{"compound": "amorphous SiO2 with 4.1 OH per nm²", "system": "Ti atom (bonded to 4 F, and to 2 O of the surface) of intact adsorbed TiF4, coverage 0.69 per nm²", "method": "HSE06 ΔSCF on r2SCAN+rVV10 geometries", "remark": "its lab check passed, but had no case like this; one small patch, and a learned potential made the glass; the surface is metastable, as it has a lower form; its calibration, in a metal, may not carry over; less sure, as electrons probably drifted into a level that the hole pulls down; less sure for a transition metal in a compound", "Ti 2p3/2 binding energy (referenced to the vacuum level of the adsorbate-free surface, calibrated to one measured line) [eV]": 465.86}
{"compound": "(2×2)-O/Ru(0001) (0.25 ML, hcp hollow)", "system": "intact adsorbed trimethyl(pyrrolidino)silane, surface concentration Γ = 0.99 nm⁻²", "method": "r2SCAN on r2SCAN+rVV10 geometries", "post-adsorption work function φ [eV]": 4.06}
{"compound": "H_i near the a-HfO2/a-InGa3Zn2O8 interface", "system": "distance to interface 2 = 0.9 Å, in a-InGa3Zn2O8, CN(O) = 1 at q = +1, CN(Hf) = 1 and CN(Zn) = 2 at q = -1", "method": "HISS", "remark": "one site in one model; one charge is only metastable; the glass itself may hold the carrier; the same calculation in HSE06 missed its lab check", "E(+1/-1) − E_V, with E_V of amorphous InGa3Zn2O8 [eV]": 4.12}
{"compound": "Pca2_1 Hf0.5Zr0.5O2 (111) slab in vacuum (3 cation layers)", "system": "P ∥ c, alt. Hf/Zr planes, F⁻ ads. on (+) face, O swapped for F on (−) face, 1 each per 45 Å²", "method": "r2SCAN+rVV10", "remark": "not checked against measurements", "interlayer relaxation between cation layers 1 and 2 relative to the bulk (numbered from the positive polar surface) [%]": 0.3, "interlayer relaxation between cation layers 2 and 3 relative to the bulk (numbered from the positive polar surface) [%]": -0.5}
{"compound": "hexagonal LaPdSb", "space_group": "P6_3/mmc, hexagonal", "system": "at the r2SCAN equilibrium geometry", "method": "PBEsol + Boltzmann transport with a constant mean free path", "remark": "the same calculation in r2SCAN missed its lab check; without dispersion, so weakly bound layers or chains may lie too far apart; so anisotropic that a polycrystal's value can lie far from the mean", "normal Hall coefficient at 295 K (low field along a, negative for n-type conduction) [×10⁻¹⁰ m³/C]": -8.14, "295 K low-field ordinary Hall coefficient (B along c, electrons negative, holes positive) [×10⁻¹⁰ m³/C]": 7.35, "orientation-averaged normal Hall coefficient at 295 K (low field, negative for n-type conduction) [×10⁻¹⁰ m³/C]": -2.98}
{"compound": "N2* → 2 N* on Rh(211)", "method": "harmonic transition-state theory on RPBE//rev-vdW-DF2", "log10 of the forward rate constant in s⁻¹ at 200 °C": -6.3, "log10 of the forward rate constant in s⁻¹ at 300 °C": -3.3, "log10 of the forward rate constant in s⁻¹ at 400 °C": -1.1, "log₁₀(k_−1/s⁻¹), reverse step, per site with θ = 1 for each reacting adsorbate, T = 300 °C": -1.5, "log₁₀ of the surface reaction probability per collision from the gas phase at 300 °C": -14.5}
{"compound": "bare monoclinic ZrO2(-111)", "system": "O atom (in C5HF6O2; bonded to C, and to Zr of the surface; one of 2 alike) of reacted hexafluoroacetylacetone (enol) (split into C5HF6O2 (on Zr) and H (on O)), coverage 0.75 per nm²", "method": "r2SCAN on r2SCAN+rVV10 geometries", "remark": "other products may be lower", "ground-state Bader charge of O [e]": -1.24, "Bader charge of O with the core hole (hole charge included) [e]": -0.75, "ΔN_Bader of the adsorbate (core-hole state minus ground state, overestimates charge transfer)": 0.17}
{"compound": "aqueous [Y(NH3)(H2O)7]³⁺", "system": "square antiprismatic, singlet", "method": "ωB97M-V/SMD//B3LYP-D4 with no outer waters", "WBI of the Y–N bond to ammonia": 0.34, "min. Y–O(aqua) Wiberg bond order (WBO)": 0.31, "largest Y–O(water) Wiberg bond index": 0.32}
{"compound": "cubic Ir", "space_group": "Fm-3m, cubic", "system": "unsupported (110) film with a thickness of 0.68 nm, made, 5-atomic-layer film with current flowing along [001] at 300 K", "method": "r²SCAN", "remark": "not checked against measurements; magnetic here, unlike the bulk, perhaps spuriously; functionals differ widely on its moments", "width-normalised ballistic conductance for a chemical potential shift of -0.2 eV [G₀/nm]": 12.0, "width-normalised ballistic conductance for a chemical potential shift of -0.1 eV [G₀/nm]": 11.7, "width-normalised ballistic conductance for a chemical potential shift of +0.1 eV [G₀/nm]": 12.4, "width-normalised ballistic conductance for a chemical potential shift of +0.2 eV [G₀/nm]": 13.6}
{"compound": "monoclinic InGaZnO4", "space_group": "P2/m, monoclinic", "system": "N-vacancy pair (N_O–V_Zn), Ga and Zn ordered in rows, charge -2, spin 1/2, on the O site with 2 Ga and 2 Zn at a mean 2.03 Å, about Cs symmetry, nucleus: O with 1 Ga at 2.06 Å and 3 In at 2.18 to 2.20 Å, 2.79 Å from the atom with the most spin, mean of 2 alike", "method": "r2SCAN on HSE06 geometries", "¹⁷O nuclear quadrupole coupling e²Qq/h [MHz]": -0.68, "Voronoi spin population of the atom [electrons]": 0.023}
{"compound": "beta-Ga2O3", "system": "W atom occupying a Ga lattice site (W_Ga), on Ga bonded to 6 O at 2.00 Å on average, magnetization 0 μB per cell at charge +3 and 1 μB per cell at charge +2", "method": "r²SCAN", "remark": "such values missed their lab check", "Franck–Condon energy E_FC in final charge state +3, from the ground-state geometry of initial charge state +2 [eV]": 1.01, "dimensionless Huang–Rhys coupling constant S for the defect relaxing in charge state +3 from its charge +2 geometry": 22, "effective vibrational energy ħΩ of the charge +3 state along the +3/+2 configuration coordinate [meV]": 39, "Franck–Condon energy E_FC in final charge state +2, from the ground-state geometry of initial charge state +3 [eV]": 1.03, "dimensionless Huang–Rhys coupling constant S for the defect relaxing in charge state +2 from its charge +3 geometry": 22, "effective vibrational energy ħΩ of the charge +2 state along the +3/+2 configuration coordinate [meV]": 40}
{"compound": "aqueous cleavage of the Hf-O bond of Hf(OH)3-OAl(OH)2(H2O) (a cluster model of doped or mixed HfO2) by water", "system": "hydrolysis in pure water, 3 additional explicit water molecules", "method": "PBE0-D3(BJ)/SMD//B3LYP-D4", "remark": "this method missed its lab check; the metal has fewer neighbors than in many solids, so may react far more easily than its film; the metal may hold too few waters; ωB97M-V's barriers on metals are below measured ones; forms with a further bridge, which can be much lower, were left out", "overall free-energy barrier ΔG‡ (25 °C, largest climb from the reactants or any earlier minimum) [kJ mol⁻¹]": 54.3, "log₁₀(k_TST/s⁻¹) per bond (pure H₂O, 25 °C)": 3.3}